- Tm₄Ba₃O₉ (space group R32, #155): r2SCAN electronic dielectric constant 3.92, refraction index 1.98, birefringence magnitude 0.035, reflectivity below the band gap 0.108, optical polarizability 30.7 Å³ per formula unit, max. polar LO freq. 693 cm^-1
- AlLiB₂O₅ (space group C2/c, #15): r2SCAN electronic dielectric constant 2.34, ε_ionic 2.32, refraction index 1.53, birefringence magnitude 0.070, reflectivity below the band gap 0.044, optical polarizability 7.44 Å³ per formula unit
- LaSrSbTe (space group R3m, #160): r2SCAN and r2SCAN+rVV10 electronic dielectric constant 9.04, ε_ionic 8.45, refraction index 3.01, birefringence magnitude 0.214, reflectivity below the band gap 0.251, optical polarizability 25.2 Å³ per formula unit
- MgZrS₃O₁₂ (space group R3c, #161): r2SCAN (remark: has imaginary modes) electronic dielectric constant 2.54, ε_ionic 4.75, refraction index 1.60, birefringence magnitude 0.020, reflectivity below the band gap 0.053, optical polarizability 20.2 Å³ per formula unit
- CdC₂O₄·3H₂O (space group P-1, #2): r2SCAN and r2SCAN+rVV10 electronic dielectric constant 2.51, ε_ionic 2.44, refraction index 1.58, birefringence magnitude 0.048, reflectivity below the band gap 0.051, optical polarizability 11.9 Å³ per formula unit
- Sc₂CuB₄O₁₀ (space group P2₁/c, #14): r2SCAN and HSE06 electronic dielectric constant 3.65, ε_ionic 7.78, refraction index 1.91, birefringence magnitude 0.068, reflectivity below the band gap 0.098, optical polarizability 16.0 Å³ per formula unit
- InBa₂O₃F (space group P4/nmm, #129): HSE06 electronic dielectric constant 3.43, refraction index 1.85, birefringence magnitude 0.041, reflectivity below the band gap 0.089, optical polarizability 13.0 Å³ per formula unit
- In₂SbP (space group I-42d, #122): r2SCAN and r2SCAN+rVV10 electronic dielectric constant 12.4, ε_ionic 2.72, refraction index 3.53, birefringence magnitude 0.033, reflectivity below the band gap 0.311, optical polarizability 22.5 Å³ per formula unit
- Mo₂DyCsO₈ (space group P2/c, #13): r2SCAN electronic dielectric constant 3.45, ε_ionic 6.94, refraction index 1.86, birefringence magnitude 0.063, reflectivity below the band gap 0.090, optical polarizability 20.8 Å³ per formula unit
- BaCl₂O₆ (space group Fdd2, #43): HSE06 electronic dielectric constant 2.45, refraction index 1.57, birefringence magnitude 0.056, reflectivity below the band gap 0.049, optical polarizability 11.9 Å³ per formula unit
- Sn₂CaSe₃ (space group Immm, #71): r2SCAN and r2SCAN+rVV10 electronic dielectric constant 16.2, refraction index 4.03, birefringence magnitude 1.167, reflectivity below the band gap 0.363, optical polarizability 32.0 Å³ per formula unit, max. polar LO freq. 219 cm^-1
- δ-SnCsI₃: r2SCAN and r2SCAN+rVV10 electronic dielectric constant 4.86, ε_ionic 15.7, refraction index 2.20, birefringence magnitude 0.190, reflectivity below the band gap 0.141, optical polarizability 29.1 Å³ per formula unit
- CrErTeO₆ (space group P-31c, #163): HSE06 electronic dielectric constant 3.82, refraction index 1.95, birefringence magnitude 0.158, reflectivity below the band gap 0.104, optical polarizability 12.5 Å³ per formula unit
- BiMgF5 (space group C2/c): HSE06 electronic dielectric constant 2.34, refraction index 1.53, birefringence magnitude 0.057, reflectivity below the band gap 0.044, optical polarizability 7.74 Å³ per formula unit
- Ag₂BaGeTe₃S (space group P1, #1): HSE06 electronic dielectric constant 7.74, refraction index 2.78, birefringence magnitude 0.232, reflectivity below the band gap 0.222, optical polarizability 39.4 Å³ per formula unit
- CdMgSe₂ (space group Pmc2₁, #26): HSE06 electronic dielectric constant 4.98, refraction index 2.23, birefringence magnitude 0.028, reflectivity below the band gap 0.145, optical polarizability 14.8 Å³ per formula unit
- CaRuO4 (space group I41/amd): r2SCAN and HSE06 electronic dielectric constant 3.54, ε_ionic 9.68, refraction index 1.88, birefringence magnitude 0.144, reflectivity below the band gap 0.094, optical polarizability 9.68 Å³ per formula unit
- HoAgSe2 (space group I41md): HSE06 electronic dielectric constant 7.45, refraction index 2.73, birefringence magnitude 0.141, reflectivity below the band gap 0.215, optical polarizability 15.9 Å³ per formula unit
- ZnNiAlO4 (space group C2/c): r2SCAN+U and HSE06 electronic dielectric constant 4.56, ε_ionic 4.68, refraction index 2.14, birefringence magnitude 0.223, reflectivity below the band gap 0.131, optical polarizability 8.72 Å³ per formula unit
- HgKF₃ (space group Pm-3m, #221): r2SCAN (remark: has imaginary modes) electronic dielectric constant 2.67, refraction index 1.63, birefringence magnitude 0.000, reflectivity below the band gap 0.058, optical polarizability 7.86 Å³ per formula unit, max. polar LO freq. 464 cm^-1
- tetragonal Na3SbS4 (space group P-421c): r2SCAN electronic dielectric constant 4.28, ε_ionic 8.43, refraction index 2.07, birefringence magnitude 0.016, reflectivity below the band gap 0.121, optical polarizability 23.3 Å³ per formula unit
- RuAg₂F₆ (space group P4₂/mnm, #136): r2SCAN and HSE06 (remark: has imaginary modes) electronic dielectric constant 2.82, refraction index 1.68, birefringence magnitude 0.004, reflectivity below the band gap 0.064, optical polarizability 12.7 Å³ per formula unit, max. polar LO freq. 626 cm^-1
- příbramite (CuSbSe2) (space group Pnma): r2SCAN and r2SCAN+rVV10 electronic dielectric constant 15.5, ε_ionic 15.0, refraction index 3.94, birefringence magnitude 0.479, reflectivity below the band gap 0.354, optical polarizability 18.6 Å³ per formula unit
- Cr₂CaBa₂O₆ (space group I4/mmm, #139): HSE06 electronic dielectric constant 4.36, refraction index 2.09, birefringence magnitude 0.185, reflectivity below the band gap 0.124, optical polarizability 19.6 Å³ per formula unit
- olivine-type CoLiAsO₄: r2SCAN+U and HSE06 electronic dielectric constant 3.21, ε_ionic 5.25, refraction index 1.79, birefringence magnitude 0.013, reflectivity below the band gap 0.081, optical polarizability 7.75 Å³ per formula unit
- CuRbO₂ (space group Cmcm, #63): HSE06 electronic dielectric constant 3.41, refraction index 1.85, birefringence magnitude 0.830, reflectivity below the band gap 0.089, optical polarizability 8.27 Å³ per formula unit
- Nb₂CaF₁₂ (space group C2, #5): r2SCAN and r2SCAN+rVV10 electronic dielectric constant 2.26, ε_ionic 3.57, refraction index 1.50, birefringence magnitude 0.007, reflectivity below the band gap 0.041, optical polarizability 15.0 Å³ per formula unit
- Zn₂Ge₃O₈ (space group P4₃32, #212): r2SCAN electronic dielectric constant 3.69, ε_ionic 5.89, refraction index 1.92, birefringence magnitude 0.000, reflectivity below the band gap 0.099, optical polarizability 15.6 Å³ per formula unit
- Bi₆Ca₄O₁₃ (space group Amm2, #38): r2SCAN electronic dielectric constant 4.99, ε_ionic 23.8, refraction index 2.23, birefringence magnitude 0.211, reflectivity below the band gap 0.146, optical polarizability 51.1 Å³ per formula unit
- TiMgBi₂O₆ (space group P1, #1): HSE06 electronic dielectric constant 4.70, refraction index 2.17, birefringence magnitude 0.151, reflectivity below the band gap 0.136, optical polarizability 18.0 Å³ per formula unit
- CuNaSe (space group P4/nmm, #129): r2SCAN electronic dielectric constant 7.16, ε_ionic 7.38, refraction index 2.68, birefringence magnitude 0.275, reflectivity below the band gap 0.208, optical polarizability 9.00 Å³ per formula unit
- CrSO₄F (space group C2/c, #15): r2SCAN+U and HSE06 electronic dielectric constant 2.98, ε_ionic 3.50, refraction index 1.73, birefringence magnitude 0.077, reflectivity below the band gap 0.071, optical polarizability 7.61 Å³ per formula unit